DFT results

Crystal & Case & Theory & Result \\
\hline
wurtzite aluminum nitride & Tc substituting for Al, charge +2, spin 1, about C3v symmetry, nucleus: N with 4 Al at 1.87 to 1.90 Å, 3.7 Å from the atom with the most spin, mean of 6 alike & DD-PBE0 on HSE06 geometries & ¹⁴N isotropic hyperfine coupling constant 0.41 MHz; axial part b of the ¹⁴N hyperfine interaction (A∥ = a_iso + 2b) 0.14 MHz; e²Qq/h (¹⁴N) 0.05 MHz; atomic spin population (Voronoi partitioning) 0.004 electrons \\
wurtzite gallium nitride & defect pair of P substituting for N and Ca substituting for Ga, charge 0, spin 1/2, about C3v symmetry, nucleus: N with 4 Ga at 1.95 to 1.97 Å, 3.13 Å from the atom with the most spin, mean of 3 alike & HSE & ¹⁴N isotropic hyperfine coupling constant 7.56 MHz; axial part b of the ¹⁴N hyperfine interaction (A∥ = a_iso + 2b) 3.27 MHz; e²Qq/h (¹⁴N) 0.44 MHz; nuclear quadrupole coupling asymmetry η 0.09; atomic spin population (Voronoi partitioning) 0.060 electrons; s-orbital spin population in the atom's PAW sphere 0.003 electrons \\
c-boron nitride & Cu substituting for B, charge 0, spin 1, about C2v symmetry, nucleus: N with 3 B at 1.53 to 1.54 Å and 1 Cu at 1.82 Å, 1.82 Å from the atom with the most spin, mean of 2 alike & DD-PBE0 on HSE06 geometries & ¹⁴N isotropic hyperfine coupling constant 11.2 MHz; axial part b of the ¹⁴N hyperfine interaction (A∥ = a_iso + 2b) 9.04 MHz; e²Qq/h (¹⁴N) 0.88 MHz; atomic spin population (Voronoi partitioning) 0.315 electrons \\